r2SCAN with spin–orbit coupling run on BaHfF6 [Cmme], electrons finished: Seebeck coefficient at 300 K (doping 1e+18 per cm³) = -658 μV/K, Seebeck coefficient at 300 K (doping 1e+19 per cm³) = -460 μV/K, Seebeck coefficient at 300 K (doping 1e+20 per cm³) = -271 μV/K, Seebeck coefficient at 300 K (doping 1e+21 per cm³) = -121 μV/K
HSE06 with spin–orbit coupling run on ZnGa3ON3 [P1], holes finished: highest power factor over relaxation time (300 K) = 11 ×10¹⁰ W/(m K² s), highest power factor over relaxation time (600 K) = 35 ×10¹⁰ W/(m K² s), highest power factor over relaxation time (900 K) = 56 ×10¹⁰ W/(m K² s)